With r²SCAN, we obtain for a dilute Y solute in D022 NbGa₃ an enthalpy of solution of Y substituting for Nb of -1.29 eV, a ΔH_sol(Y on Nb site) at saturation of 1.07 eV, an Y_Nb defect relaxation volume ΔV_rel of 12.0 Å3 and a binding energy between a vacancy and substitutional yttrium on the niobium site of -0.22 eV.